## oxygen vacancy with incorporated fluorine near the interface between amorphous SiO2 and the amorphous InGaZnO4 beneath it, 1.2 Å into the amorphous InGaZnO4 from interface 2
HISS results
remark: one site in one model; not checked against measurements
energy gain on capture of a free F atom (positive if bound) without change of the charge state +1: 5.77 eV
binding energy E_b referenced to an isolated F atom, positive for a bound state, for the Fermi level at the conduction band minimum of amorphous InGaZnO4: 4.51 eV